Simulation summary

- Cd3MgS3Se in R3m: PBEsol energy of formation -0.79 eV/atom